Computed values

rearranged form of amorphous Si3N4 with NH2 and NH, then modified (added HCl: 5.2 per nm²), recoil ejection of NH4 from the surface, kick along the outward normal to the group NH4 as a whole, which has no covalent bonds to the surface and whose N lies 1.01 Å below the highest atom, 1.16 nm² cell at 0 K by HSE06 on r2SCAN geometries (remark: not checked against measurements; it's an ion on the surface but leaves neutral, so this includes moving an electron; a learned potential made the glass) → frozen-atom removal energy (to take neutral NH4 far away with every atom frozen) 5.72 eV
initially bare AlN(10-10), after adsorbing 9.7 HF per nm², 0.93 nm² cell by r2SCAN+rVV10 (remark: a rebuilt layer, which a real surface needn't reach) → mean Bader charge before the modification (surface Al bonded to 1 F of the added atoms) 2.44 e, mean Bader charge after the modification (surface Al bonded to 1 F of the added atoms) 2.53 e, mean length of the intact back bonds to N before the modification (surface Al bonded to 1 F of the added atoms) 1.828 Å, mean length of the intact back bonds to N after the modification (surface Al bonded to 1 F of the added atoms) 1.869 Å